DFT results

Compound  Space group  Case  Functional  Relative volume variation [%]
AlGa4BN6  R3  under 8 GPa pressure  DFT-HSE06  -3.344
Ga2AlAs3 (gallium aluminum arsenide)  I-4m2  under 1 GPa pressure  DFT-r2SCAN  -1.301
AlGaSe5 (aluminum gallium selenide)  I-4  under 1.5 GPa pressure  DFT-r2SCAN  -5.394
AlBAs2  R3m  under 5 GPa pressure  DFT-r2SCAN  -4.778
Ca4Cu4SbAs3  I4mm  at 20 GPa  DFT-r2SCAN  -17.78
Si3Ge2Sn  I-4m2  under 2 GPa pressure  DFT-r2SCAN  -2.425
GaBP2  P-4m2  at 8 GPa  DFT-r2SCAN  -5.818
Pt2ZrS2Te4  P3m1  under 1.5 GPa pressure  r2SCAN+rVV10  -3.822
MgZnO2  P-6m2  at 8 GPa  DFT-r2SCAN  -4.719
Ti2Co  I4/mmm  at 8 GPa  DFT-r2SCAN  -5.109
Pb4MgS5 (lead magnesium sulfide)  R-3m  under 1 GPa pressure  DFT-HSE06  -1.574
Sc2ZnO4 (scandium zinc oxide)  R3m  under 8 GPa pressure  DFT-r2SCAN  -4.375
YScIn2N4  I4/mmm  at 16 GPa  DFT-HSE06  -7.028
ordered Hg0.2Zn0.8Te  R3m  under 0.5 GPa pressure  DFT-HSE06  -1.058
Al3InAs2Sb2  R3m  under 3 GPa pressure  DFT-HSE06  -4.423
In2GaN3 (indium gallium nitride)  P-3m1  under 15 GPa pressure  DFT-r2SCAN  -6.259
BaLaPd2P2  P-3m1  at 3 GPa  DFT-r2SCAN  -3.226
ZrNi6Al  P4/mmm  at 16 GPa  DFT-r2SCAN  -6.785
TiRhAg2 intermetallic  I4/mmm  under 1.5 GPa pressure  DFT-r2SCAN  -0.923
HfTiSSe3  P3m1  under 1.5 GPa pressure  r2SCAN+rVV10  -4.008
solid hydrogen peroxide (HO)  P41212  under 6 GPa pressure  HSE06+D3  -16.06
NbVO5 (niobium vanadium oxide)  P4/nmm  under 9 GPa pressure  DFT-HSE06  -7.986
TaRu5Si4 (tantalum ruthenium silicide)  P4/mmm  under 8 GPa pressure  DFT-r2SCAN  -2.689
HfMoS3Te  P3m1  at 3 GPa  r2SCAN+D3(BJ)  -5.950